formula & system & method & remark & result \\
\hline
In-Ga-Zn oxide (amorphous, 3:1:1 metal atomic ratio) & O atom (bonded to 2 In, 1 Ga and 1 Zn; 3.08 Å from the defect) at interstitial H (charge -1; as a hydroxyl; nearest metals In at 2.3 Å, Zn at 2.3 Å, Zn at 2.6 Å, In at 2.7 Å and In at 2.8 Å) & r2SCAN & not checked against measurements; a learned potential made the glass; it may ionize in a larger cell; metals trap two of the electrons, and in HSE06 such forms are almost never as stable as charge +1; without the cell's charged background, about 0.2 eV higher per unit of positive charge; with the core hole its sign may differ & O 1s XPS binding energy shift (initial-state approximation) referenced to the mean of all O sites in the defect-free film 0.19 eV; initial-state oxygen 1s core-electron binding energy minus that of the same atom without the defect -0.21 eV \\
amorphous Ga-Zn oxide (Ga:Zn = 2:1) & O atom (bonded to 2 Ga and 1 Zn; 3.66 Å from the defect) at interstitial H (charge +1; as a hydroxyl; nearest metals Zn at 2.3 Å, Ga at 2.4 Å, Zn at 2.5 Å, Ga at 2.7 Å and Ga at 3.2 Å) & r2SCAN & not checked against measurements; a learned potential made the glass; includes a lasting rearrangement of the glass; without the cell's charged background, about 0.2 eV higher per unit of positive charge; with the core hole its sign may differ & O 1s XPS binding energy shift (initial-state approximation) referenced to the mean of all O sites in the defect-free film 0.07 eV; initial-state oxygen 1s core-electron binding energy minus that of the same atom without the defect 0.10 eV \\
a-InGaO (In:Ga = 1:2) & O atom (bonded to 3 Ga; 3.14 Å from the defect) at interstitial H (charge +1; as a hydroxyl; nearest metals Ga at 2.2 Å, Ga at 2.4 Å, Ga at 2.5 Å, In at 2.9 Å and Ga at 3.3 Å) & r2SCAN & not checked against measurements; a learned potential made the glass; without the cell's charged background, about 0.2 eV higher per unit of positive charge; with the core hole its sign may differ & O 1s XPS binding energy shift (initial-state approximation) referenced to the mean of all O sites in the defect-free film 0.04 eV; initial-state oxygen 1s core-electron binding energy minus that of the same atom without the defect 0.03 eV \\
In-Ga-Zn oxide (amorphous, 4:1:1 metal atomic ratio) & O atom (bonded to 2 In and 1 Zn; 1.89 Å from the defect) at interstitial H (charge -1; as a hydroxyl; nearest metals In at 2.5 Å, In at 2.5 Å, Zn at 2.5 Å, In at 2.8 Å and In at 3.0 Å) & r2SCAN & not checked against measurements; a learned potential made the glass; metals trap two of the electrons, and in HSE06 such forms are almost never as stable as charge +1; includes a lasting rearrangement of the glass; without the cell's charged background, about 0.2 eV higher per unit of positive charge; with the core hole its sign may differ & O 1s XPS binding energy shift (initial-state approximation) referenced to the mean of all O sites in the defect-free film 0.02 eV; initial-state oxygen 1s core-electron binding energy minus that of the same atom without the defect 0.24 eV \\
In-Ga-Zn oxide (amorphous, 1:4:1 metal atomic ratio) & O atom (bonded to 2 In and 2 Ga; to 1 In and 2 Ga without the defect; 3.46 Å from the defect) at an O vacancy (charge +2; the missing O was bonded to 2 In and 1 Ga; nearest metals In at 2.3 Å, Ga at 2.7 Å, In at 2.8 Å, Ga at 3.1 Å and Ga at 3.3 Å) & r2SCAN & not checked against measurements; a learned potential made the glass; without the cell's charged background, about 0.2 eV higher per unit of positive charge; with the core hole its sign may differ & O 1s XPS binding energy shift (initial-state approximation) referenced to the mean of all O sites in the defect-free film 0.42 eV; initial-state oxygen 1s core-electron binding energy minus that of the same atom without the defect 0.04 eV \\
In-Ga-Zn oxide (amorphous, 3:2:1 metal atomic ratio) & O atom (neighbours Ga at 1.84 Å (which has 4 O), Ga at 2.08 Å (6 O), In at 2.13 Å (4 O), In at 2.39 Å (6 O)), defect-free, quenched sample 5 & r2SCAN & not checked against measurements; a learned potential made the glass & O 1s XPS binding energy shift (initial-state approximation) referenced to the mean of all O sites in the defect-free film 0.54 eV \\
a-GaZnO (Ga:Zn = 5:1) & O atom (bonded to 3 Ga; 2.52 Å from the defect) at an O vacancy holding two H (charge 0; as two H on metals; the missing O was bonded to 3 Ga; nearest metals Ga at 1.7 Å, Ga at 1.9 Å, Ga at 2.3 Å, Ga at 3.3 Å and Ga at 3.4 Å) & r2SCAN & not checked against measurements; a learned potential made the glass; with the core hole its sign may differ & O 1s XPS binding energy shift (initial-state approximation) referenced to the mean of all O sites in the defect-free film -0.18 eV; initial-state oxygen 1s core-electron binding energy minus that of the same atom without the defect -0.16 eV \\
a-InZnO (In:Zn = 1:2) & O atom (bonded to 2 In and 1 Zn; 3.03 Å from the defect) at interstitial H (charge -1; as a hydroxyl; nearest metals Zn at 2.4 Å, In at 2.5 Å, Zn at 2.6 Å, In at 2.7 Å and Zn at 2.7 Å) & r2SCAN & not checked against measurements; a learned potential made the glass; it may ionize in a larger cell; metals trap two of the electrons, and in HSE06 such forms are almost never as stable as charge +1; without the cell's charged background, about 0.2 eV higher per unit of positive charge; with the core hole its sign may differ & O 1s XPS binding energy shift (initial-state approximation) referenced to the mean of all O sites in the defect-free film -0.01 eV; initial-state oxygen 1s core-electron binding energy minus that of the same atom without the defect 0.41 eV \\
low-density a-InGaZnO4 model with ρ = 5.24 g·cm⁻³ & O atom (bonded to 2 In and 1 Ga; 2.93 Å from the defect) at an O vacancy with one H 2.1 Å away (charge -1; as H on metal; the missing O was bonded to 2 Ga and 1 Zn; the metals nearest to the vacant site are Ga at 1.4 Å, Ga at 1.4 Å, Zn at 1.9 Å, Ga at 3.8 Å and In at 3.8 Å) & r2SCAN & not checked against measurements; a learned potential made the glass; metals trap two of the electrons, and in HSE06 such forms are almost never as stable as charge +1; without the cell's charged background, about 0.2 eV higher per unit of positive charge; with the core hole its sign may differ & O 1s XPS binding energy shift (initial-state approximation) referenced to the mean of all O sites in the defect-free film -0.30 eV; initial-state oxygen 1s core-electron binding energy minus that of the same atom without the defect -0.12 eV \\
amorphous Ga-Zn oxide (Ga:Zn = 1:2) & O atom (bonded to 1 Ga and 2 Zn; 2.95 Å from the defect) at an O vacancy holding two H (charge +2; as one H on metal and a hydroxyl; the missing O was bonded to 1 Ga and 3 Zn; nearest metals Ga at 1.7 Å, Zn at 2.1 Å, Zn at 2.3 Å, Zn at 2.9 Å and Ga at 3.4 Å) & r2SCAN & not checked against measurements; a learned potential made the glass; without the cell's charged background, about 0.2 eV higher per unit of positive charge; with the core hole its sign may differ & O 1s XPS binding energy shift (initial-state approximation) referenced to the mean of all O sites in the defect-free film -0.03 eV; initial-state oxygen 1s core-electron binding energy minus that of the same atom without the defect 0.30 eV \\
In-Ga-Zn oxide (amorphous, 1:2:1 metal atomic ratio) & O atom (bonded to 1 Ga and 3 Zn; 3.53 Å from the defect) at an O vacancy with one H 2.4 Å away (charge -1; as H on metal; the missing O was bonded to 3 Ga; the metals nearest to the vacant site are Ga at 1.4 Å, Zn at 2.0 Å, Ga at 2.3 Å, Zn at 3.0 Å and Ga at 3.2 Å) & r2SCAN & not checked against measurements; a learned potential made the glass; metals trap two of the electrons, and in HSE06 such forms are almost never as stable as charge +1; without the cell's charged background, about 0.2 eV higher per unit of positive charge; with the core hole its sign may differ & O 1s XPS binding energy shift (initial-state approximation) referenced to the mean of all O sites in the defect-free film -0.42 eV; initial-state oxygen 1s core-electron binding energy minus that of the same atom without the defect -0.05 eV \\
a-GaZnO (Ga:Zn = 1:5) & O atom (bonded to 1 Ga and 2 Zn; 2.92 Å from the defect) at interstitial H (charge -1; as a hydroxyl; nearest metals Zn at 2.2 Å, Zn at 2.3 Å, Zn at 2.3 Å, Zn at 2.4 Å and Zn at 2.5 Å) & r2SCAN & not checked against measurements; a learned potential made the glass; it may ionize in a larger cell; metals trap two of the electrons, and in HSE06 such forms are almost never as stable as charge +1; without the cell's charged background, about 0.2 eV higher per unit of positive charge; with the core hole its sign may differ & O 1s XPS binding energy shift (initial-state approximation) referenced to the mean of all O sites in the defect-free film -0.53 eV; initial-state oxygen 1s core-electron binding energy minus that of the same atom without the defect -0.02 eV \\
a-InZnO (In:Zn = 5:1) & O atom (bonded to 2 In and 2 Zn; to 3 In and 1 Zn without the defect; 3.54 Å from the defect) at interstitial H (charge -1; as a hydroxyl; nearest metals In at 2.5 Å, In at 2.6 Å, In at 2.6 Å, In at 2.8 Å and In at 2.9 Å) & r2SCAN & not checked against measurements; a learned potential made the glass; it may ionize in a larger cell; metals trap two of the electrons, and in HSE06 such forms are almost never as stable as charge +1; without the cell's charged background, about 0.2 eV higher per unit of positive charge; with the core hole its sign may differ & O 1s XPS binding energy shift (initial-state approximation) referenced to the mean of all O sites in the defect-free film -0.29 eV; initial-state oxygen 1s core-electron binding energy minus that of the same atom without the defect -0.11 eV \\
In-Ga-Zn oxide (amorphous, 2:3:1 metal atomic ratio) & O atom (bonded to 3 In and 1 Ga; to 2 In and 1 Ga without the defect; 3.34 Å from the defect) at interstitial H (charge -1; as a hydroxyl; nearest metals Ga at 2.3 Å, In at 2.8 Å, In at 2.8 Å, In at 2.9 Å and Ga at 2.9 Å) & r2SCAN & not checked against measurements; a learned potential made the glass; metals trap two of the electrons, and in HSE06 such forms are almost never as stable as charge +1; includes a lasting rearrangement of the glass; without the cell's charged background, about 0.2 eV higher per unit of positive charge; with the core hole its sign may differ & O 1s XPS binding energy shift (initial-state approximation) referenced to the mean of all O sites in the defect-free film -0.17 eV; initial-state oxygen 1s core-electron binding energy minus that of the same atom without the defect 0.08 eV \\
a-InZnO (In:Zn = 1:1) & O atom (bonded to 2 In and 2 Zn; 3.85 Å from the defect) at an O vacancy holding one H (charge +1; as H on metal; the missing O was bonded to 1 In and 3 Zn; nearest metals In at 1.8 Å, Zn at 2.1 Å, Zn at 2.3 Å, Zn at 3.1 Å and Zn at 3.3 Å) & r2SCAN & not checked against measurements; a learned potential made the glass; includes a lasting rearrangement of the glass; without the cell's charged background, about 0.2 eV higher per unit of positive charge; with the core hole its sign may differ & O 1s XPS binding energy shift (initial-state approximation) referenced to the mean of all O sites in the defect-free film -0.21 eV; initial-state oxygen 1s core-electron binding energy minus that of the same atom without the defect 0.01 eV \\
In-Ga-Zn oxide (amorphous, 10:1:1 metal atomic ratio) & O atom (bonded to 3 In; 3.05 Å from the defect) at interstitial H (charge +1; as a hydroxyl; nearest metals In at 2.8 Å, In at 2.9 Å, In at 2.9 Å, In at 3.0 Å and In at 3.0 Å) & r2SCAN & not checked against measurements; a learned potential made the glass; includes a lasting rearrangement of the glass; without the cell's charged background, about 0.2 eV higher per unit of positive charge; with the core hole its sign may differ & O 1s XPS binding energy shift (initial-state approximation) referenced to the mean of all O sites in the defect-free film -0.35 eV; initial-state oxygen 1s core-electron binding energy minus that of the same atom without the defect -0.06 eV \\
amorphous In-Zn oxide (In:Zn = 1:3) & O atom (bonded to 1 In and 3 Zn; 3.31 Å from the defect) at an O vacancy holding one H (charge +1; as H on metal; the missing O was bonded to 1 In and 3 Zn; nearest metals Zn at 1.8 Å, In at 2.1 Å, Zn at 2.5 Å, Zn at 2.6 Å and Zn at 2.9 Å) & r2SCAN & not checked against measurements; a learned potential made the glass; without the cell's charged background, about 0.2 eV higher per unit of positive charge; with the core hole its sign may differ & O 1s XPS binding energy shift (initial-state approximation) referenced to the mean of all O sites in the defect-free film -0.14 eV; initial-state oxygen 1s core-electron binding energy minus that of the same atom without the defect -0.10 eV \\
amorphous In-Ga-Zn oxide (In:Ga:Zn = 1:1:2) & O atom (bonded to 2 In and 1 Ga; 3.33 Å from the defect) at interstitial H (charge -1; as H on metal; nearest metals Zn at 1.7 Å, Zn at 1.8 Å, Zn at 2.8 Å, Zn at 3.0 Å and In at 3.0 Å) & r2SCAN & not checked against measurements; a learned potential made the glass; usually not the lowest form at this charge; without the cell's charged background, about 0.2 eV higher per unit of positive charge; with the core hole its sign may differ & O 1s XPS binding energy shift (initial-state approximation) referenced to the mean of all O sites in the defect-free film -0.02 eV; initial-state oxygen 1s core-electron binding energy minus that of the same atom without the defect 0.01 eV \\
a-InGaO (In:Ga = 2:1) & O atom (neighbours Ga at 1.97 Å (which has 4 O), In at 2.17 Å (5 O), In at 2.22 Å (6 O), In at 2.24 Å (5 O); 2.65 Å from the defect) at an O vacancy (charge 0; the missing O was bonded to 4 In; nearest metals In at 1.8 Å, In at 1.9 Å, In at 2.4 Å, In at 2.5 Å and Ga at 3.5 Å) & r2SCAN & not checked against measurements; a learned potential made the glass; with the core hole its sign may differ & O 1s XPS binding energy shift (initial-state approximation) referenced to the mean of all O sites in the defect-free film 0.94 eV; initial-state oxygen 1s core-electron binding energy minus that of the same atom without the defect 0.32 eV \\
In-Ga-Zn oxide (amorphous, 2:1:2 metal atomic ratio) & O atom (bonded to 1 In and 3 Zn; 3.32 Å from the defect) at interstitial H (charge +1; as a hydroxyl; nearest metals Zn at 2.4 Å, In at 2.7 Å, In at 2.7 Å, In at 2.8 Å and Zn at 2.9 Å) & r2SCAN & not checked against measurements; a learned potential made the glass; without the cell's charged background, about 0.2 eV higher per unit of positive charge; with the core hole its sign may differ & O 1s XPS binding energy shift (initial-state approximation) referenced to the mean of all O sites in the defect-free film 0.47 eV; initial-state oxygen 1s core-electron binding energy minus that of the same atom without the defect -0.01 eV \\
a-InZnO (In:Zn = 2:1) & O atom (bonded to 2 In and 2 Zn; 3.15 Å from the defect) at an O vacancy holding two H (charge +2; as one H on metal and a hydroxyl; the missing O was bonded to 4 In; nearest metals In at 2.1 Å, In at 2.3 Å, In at 2.3 Å, In at 2.7 Å and Zn at 3.7 Å) & r2SCAN & not checked against measurements; a learned potential made the glass; without the cell's charged background, about 0.2 eV higher per unit of positive charge; with the core hole its sign may differ & O 1s XPS binding energy shift (initial-state approximation) referenced to the mean of all O sites in the defect-free film 0.61 eV; initial-state oxygen 1s core-electron binding energy minus that of the same atom without the defect -0.02 eV \\
a-InGaO (In:Ga = 1:1) & O atom (bonded to 2 In and 1 Ga; 3.68 Å from the defect) at interstitial H (charge +1; as a hydroxyl; nearest metals In at 2.4 Å, Ga at 2.4 Å, Ga at 2.5 Å, In at 2.6 Å and In at 3.8 Å) & r2SCAN & not checked against measurements; a learned potential made the glass; without the cell's charged background, about 0.2 eV higher per unit of positive charge; with the core hole its sign may differ & O 1s XPS binding energy shift (initial-state approximation) referenced to the mean of all O sites in the defect-free film 0.23 eV; initial-state oxygen 1s core-electron binding energy minus that of the same atom without the defect -0.02 eV \\
a-InGaO (In:Ga = 1:5) & O atom (of a hydroxyl; neighbours Ga at 1.91 Å (which has 6 O), Ga at 2.13 Å (4 O), Ga at 2.18 Å (5 O); H at 0.978 Å; 0.98 Å from the defect) at interstitial H (charge -1; as a hydroxyl; nearest metals Ga at 2.2 Å, Ga at 2.3 Å, Ga at 2.3 Å, Ga at 2.6 Å and Ga at 2.7 Å) & r2SCAN & not checked against measurements; a learned potential made the glass; metals trap two of the electrons, and in HSE06 such forms are almost never as stable as charge +1; includes a lasting rearrangement of the glass; without the cell's charged background, about 0.2 eV higher per unit of positive charge; with the core hole its sign may differ & O 1s XPS binding energy shift (initial-state approximation) referenced to the mean of all O sites in the defect-free film -0.08 eV; initial-state oxygen 1s core-electron binding energy minus that of the same atom without the defect 0.34 eV \\
In2O3 (amorphous) & O atom (bonded to 4 In; 2.62 Å from the defect) at interstitial H (charge +1; as a hydroxyl; nearest metals In at 2.6 Å, In at 2.6 Å, In at 2.6 Å, In at 2.7 Å and In at 2.8 Å) & r2SCAN & not checked against measurements; a learned potential made the glass; without the cell's charged background, about 0.2 eV higher per unit of positive charge; with the core hole its sign may differ & O 1s XPS binding energy shift (initial-state approximation) referenced to the mean of all O sites in the defect-free film 0.39 eV; initial-state oxygen 1s core-electron binding energy minus that of the same atom without the defect 0.06 eV \\
In-Ga-Zn oxide (amorphous, 5:1:6 metal atomic ratio) & O atom (bonded to 1 In and 3 Zn; 3.04 Å from the defect) at interstitial H (charge +1; as a hydroxyl; nearest metals Zn at 2.5 Å, Zn at 2.5 Å, Zn at 2.5 Å, Zn at 2.6 Å and Zn at 2.8 Å) & r2SCAN & not checked against measurements; a learned potential made the glass; includes a lasting rearrangement of the glass; without the cell's charged background, about 0.2 eV higher per unit of positive charge; with the core hole its sign may differ & O 1s XPS binding energy shift (initial-state approximation) referenced to the mean of all O sites in the defect-free film 0.07 eV; initial-state oxygen 1s core-electron binding energy minus that of the same atom without the defect 0.20 eV \\
a-GaZnO (Ga:Zn = 1:1) & O atom (bonded to 2 Ga and 2 Zn; 3.92 Å from the defect) at interstitial H (charge -1; as a hydroxyl; nearest metals Zn at 2.4 Å, Zn at 2.4 Å, Zn at 2.6 Å, Zn at 2.7 Å and Zn at 3.2 Å) & r2SCAN & not checked against measurements; a learned potential made the glass; metals trap two of the electrons; includes a lasting rearrangement of the glass; without the cell's charged background, about 0.2 eV higher per unit of positive charge; with the core hole its sign may differ & O 1s XPS binding energy shift (initial-state approximation) referenced to the mean of all O sites in the defect-free film 0.94 eV; initial-state oxygen 1s core-electron binding energy minus that of the same atom without the defect 0.42 eV \\